DFT results

Gd3InN (Pm-3m) by r²SCAN => Gd 5d PDOS at E_F (states/eV/Gd atom) 0.48, Gd 4f PDOS at E_F (states/eV/Gd atom) 0.006, In 5s PDOS at E_F (states/eV/In atom) 0.00, In 5p PDOS at E_F (states/eV/In atom) 0.018, N 2p PDOS at E_F (states/eV/N atom) 0.030
Cu2MgSiS4 (I-42m) by r²SCAN => C11 113 GPa, C12 72.1 GPa, C13 66.0 GPa, C33 101 GPa, C44 44.2 GPa, C66 43.4 GPa
Yb₅Ni₄Ge₁₀ (No. 127) by r²SCAN => number of electrons in occupied 4s states per Ge atom 1.3, occupied Ge 4s band centre relative to E_F -8.68 eV, number of electrons in occupied 4p states per Ge atom 2.7, occupied Ge 4p band centre relative to E_F -3.15 eV
HgCd5O6 (C2/m) by r²SCAN => number of electrons in occupied 5d states per Hg atom 9.9, occupied Hg 5d band centre relative to E_F -5.38 eV, number of electrons in occupied 4d states per Cd atom 9.9, occupied Cd 4d band centre relative to E_F -6.94 eV, number of electrons in occupied 2p states per O atom 5.3, occupied O 2p band centre relative to E_F -2.33 eV
Hf₃PtAu₂Zn₃ (No. 189) by r²SCAN => number of electrons in occupied 3d states per Zn atom 9.9, occupied Zn 3d band centre relative to E_F -7.35 eV
ordered PdSn₀.₇₅Ge₀.₂₅ (No. 6) by r²SCAN => main component V_zz of the EFG tensor at Ge 6.02 ×10²¹ V/m², asymmetry parameter of the electric field gradient at Ge 0.82, abs(C_Q) for Ge 28.5 MHz, Ge NQR frequency ν_NQR (highest line) 4.48 MHz
Sc₆PdGa₃ (No. 11) by r²SCAN => N(E_F) 0.76 per eV per atom
Mg₃PdIn (No. 12) by r²SCAN => G 33.8 GPa, Young's modulus 85.0 GPa, Poisson's ratio (μ) 0.26, theoretical density 4.75 g/cc, bulk modulus 58.3 GPa, elastic anisotropy (universal index) 0.26
Bi₂₅TiO₃₉ (No. 1) by r2SCAN+U => nearest-neighbour Ti–O distance 1.82 Å, nearest-neighbour Bi–O distance 2.07 Å
Na₂CoH₂F₈ (No. 12) by r2SCAN+U shifted to the HSE06 gap => principal refractive index at 589 nm (axis inclined 27° to c) 1.56, refractive index n along [010] at λ = 589 nm 1.61, principal refractive index at 589 nm (52° from a) 1.61
Ag4TeS4 (I4/m) by r²SCAN => C_abs/V of a small sphere in water (400–700 nm) 11 μm²/μm³, C_abs/V of a small sphere in water (700–1350 nm) 18 μm²/μm³
LiAlH4 (I41/a) by r2SCAN+rVV10 shifted to the HSE06 gap => static refractive index n(0) 1.91, ion-clamped dielectric constant 3.65, refractive index n (λ = 589 nm) 1.96, long-wavelength birefringence 0.041, refractive-index anisotropy at 589 nm 0.046, Abbe number (ν_d) 26
silicon(IV) selenide (SiSe₂) (No. 14) by r2SCAN with spin–orbit coupling => valence-band spin splitting Δ_v 0.00 meV, spin-splitting parameter α of the valence band 0.00 eV Å, spin splitting of the conduction band 0.00 meV, conduction-band spin-splitting coefficient α 0.00 eV Å
Ca₂Rh₂Sn₃ (No. 12) by r²SCAN => density of states at the Fermi energy including spin-orbit interaction 0.44 per eV per atom
MgCuAgGa (No. 216) by r²SCAN => C11 107 GPa, C12 86.4 GPa, C44 51.6 GPa
CoSi₆₄ (No. 166) by r²SCAN => bulk/shear modulus ratio 1.46, compressional wave velocity 8.85 km s⁻¹, S-wave velocity V_S 5.29 km s⁻¹, average speed of sound 5.85 km s⁻¹, Θ_D 643 K, glass limit of κ_lat 1.5 W m⁻¹ K⁻¹
MgNiVO(PO4)2 (Pnma) by r2SCAN+U => calculated minimum direct band gap 1.98 eV
C₅H₁₂Cl₂N₄OZn (No. 2) by r2SCAN+rVV10 => C44 8.9 GPa, C55 4.5 GPa, C66 5.1 GPa, C14 -2.3 GPa, C15 1.0 GPa, C16 0.6 GPa
C₃₀H₂₄N₁₀O₂ (No. 2) by r2SCAN+rVV10 => average QTAIM atomic volume of C 9.8 Å^3, average QTAIM atomic volume of H 5.7 Å^3, average QTAIM atomic volume of O 17.4 Å^3, average QTAIM atomic volume of N 14.3 Å^3
Pu3Sb (Pm-3m) by r2SCAN+rVV10 => V/N 26.5 Å3/atom
Co₃NiAs₄ (No. 6) by r²SCAN => C11 264 GPa, C12 114 GPa, C13 113 GPa, C22 251 GPa, C23 91.6 GPa, C33 218 GPa
Ti₂O(PO₄)₂ (No. 2) by r2SCAN with spin–orbit coupling => r2SCAN+SOC band gap 3.50 eV
SrAg3Bi2 (C2/m) by r2SCAN+rVV10 => ħω_p (intraband, unscreened) 2.78 eV, smallest principal value of unscreened ħω_p 1.81 eV, lowest plasmon excitation energy 10.64 eV, solar absorptance of an opaque sample 49 %, visible transmittance T_vis at a film thickness of 10 nm 22 %, spectral width of the hyperbolic regime 0.00 eV
Ni₆Pd₂Pt (No. 136) by r²SCAN => number of electrons in occupied 3d states per Ni atom 8.8, occupied Ni 3d band centre relative to E_F -2.19 eV, number of electrons in occupied 4d states per Pd atom 9.3, occupied Pd 4d band centre relative to E_F -3.53 eV, number of electrons in occupied 5d states per Pt atom 9.1, occupied Pt 5d band centre relative to E_F -3.56 eV
Ce(CO3)2 (I-42d) by r²SCAN => V/N 11.6 Å3/atom
Cu₅Ga₆ (No. 71) by r²SCAN => bare plasma frequency ω_pl 7.21 eV, Fermi-surface rms average of v_F 10.1 ×10⁵ m/s, bulk resistivity × electron mean free path 10.2 ×10⁻¹⁶ Ω m², lowest free-carrier plasma energy 6.44 eV, largest intraband plasma frequency 8.06 eV, ρλ along the most favorable axis 8.46 ×10⁻¹⁶ Ω m²
TlFe₂Br₈ (No. 12) by r2SCAN+U+rVV10 => C11 20.5 GPa, C12 8.4 GPa, C13 7.8 GPa, C22 12.4 GPa, C23 6.3 GPa, C33 22.6 GPa
ordered CdTe₀.₅Se₀.₅ (No. 160) by r2SCAN+rVV10 => bulk modulus B 47 GPa
TiCrMnAl (No. 216) by r²SCAN => magnetization 0.52 T, spin polarization P at the Fermi energy -89 %
Ti₃CoAl₂C (No. 227) by r²SCAN => bare plasma frequency ω_pl 1.62 eV, Fermi-surface rms average of v_F 1.12 ×10⁵ m/s, bulk resistivity × electron mean free path 24.1 ×10⁻¹⁶ Ω m²
BaIrSbO₆ (No. 149), 193Ir Mössbauer resonance by r²SCAN => Ir isomer shift relative to Ir metal -0.07 mm/s
AgPb(CO3)2 (C2/c) by r2SCAN shifted to the HSE06 gap => principal refractive index at 589 nm (14° from a) 1.61, refractive index n along [010] at λ = 589 nm 1.51, principal refractive index at 589 nm (axis inclined 24° to c) 1.80